Calculated properties

compound, functional, remark, result
the gas-phase protolysis TiCpCl3 + HI → TiCpCl2I + HCl, CCSD(T)//ωB97X-D3(BJ), the same calculation in ωB97M-V missed its lab check on transition metals' reaction enthalpies, ΔH of reaction at 298 K -1.3 kJ mol⁻¹
insertion WBr₅(g) + GeH₂(g) → W(GeH₂Br)Br₄(g), r²SCAN-D4//ωB97X-D3(BJ), the same calculation in ωB97M-V missed its lab check on transition metals' reaction enthalpies; strong spin-orbit coupling is left out; the bond is only partly broken in the product, ΔH of reaction at 298 K -201.6 kJ mol⁻¹
gas-phase formation of TaBrCl₄ and HCl from TaCl₅ and HBr by protonolysis, r²SCAN-D4//ωB97X-D3(BJ), the same calculation in ωB97M-V missed its lab check on transition metals' reaction enthalpies, ΔH of reaction at 298 K 3.4 kJ mol⁻¹
vapor-phase oxidative addition (OA) step Ru(PF₃)₄ + H₂ → RuH₂(PF₃)₄, r²SCAN-D4//ωB97X-D3(BJ), the same calculation in ωB97M-V missed its lab check on transition metals' reaction enthalpies, ΔH of reaction at 298 K -164.3 kJ mol⁻¹
gas-phase formation of RuOF₃I and HF from RuOF₄ and HI by protonolysis, PW6B95-D3(BJ)//ωB97X-D3(BJ), the same calculation in ωB97M-V missed its lab check on transition metals' reaction enthalpies, ΔH of reaction at 298 K -84.9 kJ mol⁻¹
gas-phase formation of CH₃Si(CH₃)₂PH₂ and HCl from SiCl(CH₃)₃ and PH₃ by protonolysis, r²SCAN-D4//ωB97X-D3(BJ), -, ΔH of reaction at 298 K 91.6 kJ mol⁻¹
gas-phase formation of Mo(HCOO)Br₃ and HBr from MoBr₄ and HCOOH by protonolysis, PBE0-D3(BJ)//ωB97X-D3(BJ), the same calculation in ωB97M-V missed its lab check on transition metals' reaction enthalpies, ΔH of reaction at 298 K 31.5 kJ mol⁻¹
gas-phase formation of Nb(OH)₂F₃ and HF from Nb(OH)F₄ and H₂O by protonolysis, ωB97M-V//ωB97X-D3(BJ), this method missed its lab check on transition metals' reaction enthalpies, ΔH of reaction at 298 K 30.3 kJ mol⁻¹; Gibbs free energy of reaction at 100 °C and 1 bar 32.4 kJ mol⁻¹; Gibbs free energy of reaction at 200 °C and 1 bar 32.7 kJ mol⁻¹; Gibbs free energy of reaction at 300 °C and 1 bar 32.9 kJ mol⁻¹; Gibbs free energy of reaction at 400 °C and 1 bar 32.9 kJ mol⁻¹